Simulation summary

At the HSEsol level, Au1 Fe2 Pd3 (P4/mmm) (remark: doubtful: the run may have ended in a false, metastable or unconverged electronic or spin state) shows a lowest optical phonon at the zone centre (negative if imaginary) of -177.7 cm⁻¹.

According to DFT-PBEsol, half-Heusler TiPtGe (F4̄3m) (pressure: 3 GPa) has a lowest optical phonon at the zone centre (negative if imaginary) of 205.4 cm⁻¹, a mean lattice thermal conductivity at 300 K of 30.79 W/(m K) and a mean lattice thermal conductivity at 300 K with a single isotope of each element of 31.72 W/(m K).

According to r2SCAN+D3(BJ), Ge3 S2 Se6 Sn1 (Pm) has a lowest optical phonon at the zone centre (negative if imaginary) of 23.58 cm⁻¹.

According to r2SCAN+D3(BJ), C3 F1 La2 Na1 O9 (P6̄m2) has a lowest optical phonon at the zone centre (negative if imaginary) of 54.54 cm⁻¹, a mean electronic relative permittivity of 2.986, a long-wavelength refractive index (mean over directions) of 1.728 and a birefringence (extraordinary less ordinary index) of -0.182.